Compound	System	Method	Remark	log10 diffusion coefficient (cm²/s) of the defect with charge +1 at T = 100 °C	log10 diffusion coefficient (cm²/s) of the defect with charge +1 at T = 200 °C	log10 diffusion coefficient (cm²/s) of the defect with charge +1 at T = 300 °C	log10 diffusion coefficient (cm²/s) of the defect with charge +1 at T = 400 °C
H_i in low-density a-InGaZnO<sub>4</sub> (ρ = 5.24 g/cm³)	168-atom cell, configuration 2	HISS + transition-state theory with r2SCAN prefactors	a learned potential made the glass; the activation energy is too high, to judge by measurements	-17.0	-13.9	-11.9	-10.5